Calculations on an O atom (bonded to 2 In, 1 Ga and 1 Zn; to 1 In, 1 Ga and 1 Zn without the defect; 3.39 Å from the defect) at interstitial H (charge -1; as a hydroxyl; nearest metals Zn at 2.4 Å, Zn at 2.4 Å, Ga at 2.6 Å, In at 2.9 Å and In at 3.5 Å) in amorphous InGaZnO4 of low density (5.24 g/cm³) with r²SCAN (remark: such values missed their lab check; a learned potential made the glass; it may ionize in a larger cell; metals trap two of the electrons, and in HSE06 such forms are almost never as stable as charge +1; the sign means little, as η is near 1) yield a ¹⁷O quadrupole coupling constant (C_Q) of -2.44 MHz and an EFG asymmetry parameter η of 0.90.